Computed values

Compound  Space group  System  experiment  Method  Remark  Result
tetragonal CdK2SiTe4  I-42m  -  -  DFT (PBEsol)  -  elastic constant C33 52.54 GPa; elastic constant C44 7.96 GPa; Poisson's ratio (Hill average) 0.277; longitudinal speed of sound in a polycrystal 2.652 km/s; transverse speed of sound in a polycrystal 1.473 km/s; elastic Debye temperature 154.0 K
trigonal Co2ZrP2  P-3m1  -  -  mBEEF  -  density of states within about 0.2 eV of the Fermi level 0.799 states/eV per atom
rhombohedral BiLu2SbO6  R3  +0.5% (0001) biaxial strain  -  SCAN0  -  calculated band gap 5.0 eV
monoclinic GaNb5  P2/m  +1.5% [100] uniaxial strain, lateral dimensions fixed  -  HSE06 hybrid DFT  -  density of states within about 0.2 eV of the Fermi level 0.729 states/eV per atom
monoclinic Ag5Pt2  C2/m  -  -  r2SCAN meta-GGA  -  lattice constant a 9.125 Å; lattice constant b 4.075 Å; lattice constant c 6.287 Å; density 13.30 g/cm³; mean distance to the nearest neighbour 2.816 Å; β of the conventional cell 96.83 °
monoclinic GaBiO3  Cm  under 3 GPa  -  r2SCAN meta-GGA  without LO-TO splitting  top optical phonon 663 cm⁻¹
LaYNi2  Pm  -  -  MACE-MPA-0 (machine-learned potential)  -  volume 22 Å³ per atom
hexagonal LiIBr2  P6_3/mmc  -  -  r2SCAN meta-GGA  -  mean electron mass 0.37 electron masses
orthorhombic HgCd2MgSe4  Amm2  -  -  MGGAC  -  calculated smallest direct gap 1.555 eV
rhombohedral ordered Mg0.2Zn0.8Se  R3m  -  -  evGW0@PBEsol  -  calculated smallest direct gap 2.554 eV
cubic PdGe  P2_13  -  -  r2SCAN meta-GGA  -  calculated band gap 0.0 eV
hexagonal SnCuLa3Se7  P6_3  -4.5% [11-20] uniaxial strain, lateral dimensions fixed  -  DFT (PBEsol)  -  calculated smallest direct gap 1.110 eV
CsK2RbAu2P2  Pm  -1% biaxial strain in the (001) plane  -  DD-RSH-CAM  -  calculated smallest direct gap 1.925 eV
rhombohedral Ba2BN2H  R-3m  -  -  M06-SX  -  calculated band gap 3.8 eV
tetragonal Al3CuNiRu  P4mm  -  -  DFT (PBEsol)  -  resistivity at 300 K 13 μΩ cm
La2Rh4FeNiB2  I4/mmm  -  -  DFT (PBEsol)  -  bulk modulus 170 GPa
cubic K2CsP  Fm-3m  fixed RbK2P cell  -  DFT (PBEsol)  without LO-TO splitting  top optical phonon 135 cm⁻¹
β-As2Te3  -  +1.6% (0001) biaxial strain  unstrained As2Te3 (monoclinic, C2/m): band gap = 1.0 eV (0 K)  HSE06+D3(BJ)  -  calculated band gap 0.2 eV
orthorhombic LaCaSi2  Pmc2_1  -  -  r2SCAN meta-GGA  -  energy of formation -0.7 eV per atom
orthorhombic Ga3In2AsSb4  Imm2  -  -  r2SCAN meta-GGA  -  volume 30 Å³ per atom
rhombohedral GaHgSbTe  R3m  -  -  r2SCAN+D3(BJ)-ATM  -  volume 31 Å³ per atom
VO2(R)  -  +1.5% (110) biaxial strain  unstrained VO2 (low-temperature phase, P21/c): highest zone-centre phonon = 710 cm⁻¹ (infrared-active, E perpendicular to a_m, infrared spectroscopy)  r2SCAN meta-GGA  without LO-TO splitting  top optical phonon 613 cm⁻¹
orthorhombic GaCuW2  Pmmm  -  -  DFT (PBEsol)  -  energy of formation 0.3 eV per atom
tetragonal Al2VF4  I4/mmm  -  -  HSE06 hybrid DFT  -  energy of formation -2.4 eV per atom
Sc4HfTiIr6  C2/m  +1% biaxial strain in the (100) plane  -  PET-OMat-S (machine-learned potential)  -  volume 17 Å³ per atom
trigonal SnZrHf2Se8  P3m1  -  -  M08-SO  -  calculated smallest direct gap 3.671 eV
trigonal CaSrNI  P-3m1  -0.5% (0001) biaxial strain  -  HSE06 hybrid DFT  -  calculated band gap 3.1 eV
rhombohedral NiRu3Y2  R-3m  -  -  r2SCAN meta-GGA  doubtful: two programs disagree under PBEsol  Drude plasma energy (along c) 1.289 eV; resistivity times mean free path, ρλ (along c) 124.1 10⁻¹⁶ Ω m²
orthorhombic PdPt5Si3  Amm2  -  -  r2SCAN meta-GGA  -  density of states within about 0.2 eV of the Fermi level 0.205 states/eV per atom
rhombohedral InYAg2I6  R3  -  -  r2SCAN+rVV10+SOC  -  energy of formation -1.0 eV per atom
tetragonal ordered RuAl0.5Ga0.5  P4/mmm  -  -  RPA@r2SCAN  -  energy of mixing from RuAl and RuGa in the Pm-3m structure 12.59 meV/atom
Ga4PAs2Sb  I-4  -  -  PBEsol0  -  calculated smallest direct gap 1.725 eV